Calculated properties

r2SCAN+rVV10 predicts that F_O in tetragonal calcium tungstate (I4_1/amd) (sublattice concentration 1/24) has a total magnetization of the cell of 1 μB.

rev-vdW-DF2 predicts that La_Zr (site 1 of 3) in trigonal HfZr3S7Se (P3m1) (sublattice concentration 1/9) (remark: doubtful: the moment doesn't fit the electron count, so bands are partly filled on this k-mesh) has a total magnetization of the cell of 0.547 μB and a max. atomic spin moment m_s of 0.091 μB.

r²SCAN predicts that As_Se (site 2 of 3) in a sheet of PdSe6I2 (sublattice concentration 1/24) has a total magnetization of the cell of 1 μB and a max. atomic spin moment m_s of 0.407 μB.

PBEsol predicts that Cu substituting for Si (site 5 of 8) in 24R-SiC (R3m) (3.12% Cu) (remark: doubtful) has a total magnetization of the cell of 1.098 μB.

SOGGA gives Hg_Na in tetragonal KNa2VO4 (I-42m) (sublattice concentration 1/8) a total magnetization of the cell of 1.001 μB and a max. atomic spin moment m_s of 0.304 μB.

TASK gives Zr substituting for Cu in delafossite CuGaO2 (R-3m) (25% Zr) (remark: doubtful: the moment doesn't fit the electron count, so bands are partly filled on this k-mesh) a total magnetization of the cell of 2.881 μB and a max. atomic spin moment m_s of 1.064 μB.

PBEsol gives Ti_Hf (next to 1 Hf, 12 Mn and 3 Nb) in trigonal Hf3NbMn8 (P3m1) (sublattice concentration 1/9) (remark: doubtful) a total magnetization of the cell of 6.277 μB.

r2SCAN+D3(BJ) predicts that C_N (site 1 of 3) in monoclinic InGa3Al2N6 (C2) (sublattice concentration 1/18) has a total magnetization of the cell of 1 μB and a max. atomic spin moment m_s of 0.384 μB.

r2SCAN+D3(BJ)-ATM gives neutral V_Sc (6-fold site) in rhombohedral MgSc4ZnO8 (R3m) (periodic cell with 28 atoms) a total magnetization of the cell of 3 μB and a max. atomic spin moment m_s of 0.774 μB.

r²SCAN predicts that Mg_Co in olivine cobalt(III) phosphate (sublattice concentration 1/8) (remark: not the ground state) has a total magnetization of the cell of 29 μB and a max. atomic spin moment m_s of 3.089 μB.

r²SCAN predicts that Se_Al in cubic aluminum nitride (Fm-3m) (sublattice concentration 1/27) has a total magnetization of the cell of 1 μB and a max. atomic spin moment m_s of 0.378 μB.

r2SCAN+D3(BJ) predicts that As_Se (site 3 of 3) in monoclinic Mg2CdSe3 (Cc) (with 16.7% arsenic) (remark: doubtful: the moment doesn't fit the electron count, so bands are partly filled on this k-mesh) has a total magnetization of the cell of 0.875 μB and a max. atomic spin moment m_s of 0.265 μB.

r²SCAN gives Sb_Mo in tetragonal HfMoO4 (I4_1/amd) (sublattice concentration 1/4) a total magnetization of the cell of 5 μB and a max. atomic spin moment m_s of 1.430 μB.

HSE06 predicts that In_V in cubic Cs2VBr6 (Fm-3m) (sublattice concentration 1/4) has a total magnetization of the cell of 2 μB and a max. atomic spin moment m_s of 0.728 μB.

r2SCAN+D3(BJ) predicts that neutral V_La in rhombohedral La6IrO12 (R-3) (periodic cell with 38 atoms) has a total magnetization of the cell of 3 μB and a max. atomic spin moment m_s of 0.818 μB.

N12 gives Bi_Te (site 2 of 2) in tetragonal BaSrAg2Te2F2 (P4mm) (sublattice concentration 1/8) (remark: doubtful) a total magnetization of the cell of 0.333 μB and a max. atomic spin moment m_s of 0.070 μB.

PBEsol predicts that H_O in cubic calcium metasilicate perovskite (sublattice concentration 1/24) (remark: doubtful: the moment doesn't fit the electron count, so bands are partly filled on this k-mesh) has a total magnetization of the cell of 0.854 μB and a max. atomic spin moment m_s of 0.098 μB.

PBEsol predicts that a neutral Fe vacancy in TaRuFeAl (F-43m) (32-atom cell) (remark: doubtful) has a total magnetization of the cell of 0.390 μB and a max. atomic spin moment m_s of 0.101 μB.

r²SCAN gives a neutral In vacancy (site 4 of 4) in In4GaAl2N7 (Cm) (28-atom cell) a total magnetization of the cell of 3 μB and a max. atomic spin moment m_s of 0.677 μB.

r2SCAN+rVV10 predicts that Cu_Zn (site 2 of 3) in wadsleyite-type zinc silicate (sublattice concentration 1/8) has a total magnetization of the cell of 1 μB and a max. atomic spin moment m_s of 0.701 μB.

DSH gives As_S (next to 4 Zn) in trigonal MgZn2S3 (P31m) (sublattice concentration 1/18) a total magnetization of the cell of 1 μB and a max. atomic spin moment m_s of 0.307 μB.

r²SCAN predicts that neutral V_Nb (site 2 of 2) in monoclinic MgZrNb2O8 (P2) (periodic cell with 48 atoms) has a total magnetization of the cell of 5 μB and a max. atomic spin moment m_s of 1.236 μB.

OFR2 predicts that Ta_Hf in cubic HfFeZn4 (F-43m) (sublattice concentration 1/4) (remark: doubtful: the moment doesn't fit the electron count, so bands are partly filled on this k-mesh) has a total magnetization of the cell of 4.698 μB and a max. atomic spin moment m_s of 2.139 μB.

r2SCAN-L predicts that Sb_S in tetragonal Rb2TaSCl5 (I4mm) (sublattice concentration 1/4) has a total magnetization of the cell of 1 μB and a max. atomic spin moment m_s of 0.322 μB.

r²SCAN predicts that substitutional vanadium on the Sb site in rhombohedral Sb2Se2Te (R-3m) (sublattice concentration 1/14) has a total magnetization of the cell of 2 μB and a max. atomic spin moment m_s of 2.269 μB.

r2SCAN+rVV10 predicts that neutral V_Al in orthorhombic AlB4N5 (Imm2) (periodic cell with 50 atoms) has a total magnetization of the cell of 1 μB and a max. atomic spin moment m_s of 0.280 μB.

PBEsol predicts that Cd_Mn in tetragonal CsMnF4 (P4/n) (sublattice concentration 1/4) has a total magnetization of the cell of 11 μB and a max. atomic spin moment m_s of 3.163 μB.

r²SCAN gives Bi_Ca in K2NiF4-type dicalcium silicate (sublattice concentration 1/18) a total magnetization of the cell of 1 μB.

r²SCAN predicts that Br substituting for S (8-fold site) in Rb6HgS4 (P63mc) (1 in 16) (remark: doubtful: the moment doesn't fit the electron count, so bands are partly filled on this k-mesh) has a total magnetization of the cell of 0.551 μB and a max. atomic spin moment m_s of 0.018 μB.

vdW-DF-cx gives V substituting for Si in hexagonal WSi2 (P6222) (1 in 18) (remark: doubtful: the moment doesn't fit the electron count, so bands are partly filled on this k-mesh) a total magnetization of the cell of 0.831 μB and a max. atomic spin moment m_s of 0.643 μB.

TASK predicts that Au substituting for Sc in wolframite-type ScTaO4 (P2/c) (1 in 4) has a total magnetization of the cell of 2 μB and a max. atomic spin moment m_s of 0.963 μB.

PBEsol predicts that Sn_P (site 1 of 2) in hexagonal calcium monophosphide (P-62m) (sublattice concentration 1/18) (remark: doubtful) has a total magnetization of the cell of 0.497 μB and a max. atomic spin moment m_s of 0.063 μB.